Simulation summary

At the r2SCAN level, Heusler SnMnRh2 shows a computed bandgap energy of 0.00 eV.

According to r2SCAN, La4RuSi5O18 (Pm) has a density of 4.48 g cm⁻³ and a cohesive energy of the solid of 6.51 eV/atom.

According to LDA, Ti2AsTe2 (R-3m) (compare: mixture) has a computed Kohn–Sham gap in the local-density approximation (LDA) of 0.00 eV.

At the HSE06 level, CsTaP2O8 (No. 12) shows a computed smallest direct gap of 5.17 eV, a density of 4.00 g cm⁻³ and an energy relative to the most stable decomposition products of -28 meV atom⁻¹.

At the r2SCAN level, V8Zr3AuCa4O32 (No. 8) shows a bulk modulus B of 120 GPa.

According to HSE06, the cobalt oxide CoO2 (No. 87) has a computed smallest direct gap of 2.00 eV, a density of 4.88 g cm⁻³ and an energy relative to the most stable decomposition products of 292 meV atom⁻¹.

At the r2SCAN level, Mn6GeSi (No. 12) shows an enthalpy of formation of -0.18 eV/atom.

According to HSE06, Sr7CdTi6Ir2O24 (P2) has a volume per atom of 11.8 Å³/atom.

At the r2SCAN+U level, the (10-12) surface of Ga4V2O9 (P-3c1) shows a surface formation energy of 1.47 J/m².

At the HSE06 level, the barium bismuth indium selenide Ba2BiInSe5 (No. 36) shows a computed smallest direct gap of 2.09 eV and a computed SOC-corrected band gap of 1.65 eV. Experiment gives Ba2BiInSe5 (Cmc21) a band gap of 1.4 eV.

At the r2SCANh level, Al7Ga16In8LaO48 (No. 5) shows a computed bandgap energy of 3.60 eV.

At the r2SCAN level, the barium tungsten nitride Ba2W2N5 (No. 12) shows a volume per atom of 16.9 Å³/atom.

At the rev-vdW-DF2 level, the thallium selenide Tl2Se (No. 164) shows a layer exfoliation energy of 18.2 meV Å⁻².

According to r2SCAN, Ba2CaPd3O6 (Fmmm) has a magnetic moment per atom of 0.00 μB per atom.

According to the study of doping limits (r2SCAN, against HSE06's band edges), the barium hafnium oxide Ba2HfO4 (No. 139) has a p-type pinning level E_pin − E_VBM of 0.74 eV and an n-type pinning energy below the CBM of -0.25 eV.

According to HSE06, Sr2Ge (Fm-3m) has a computed bandgap energy of 0.76 eV.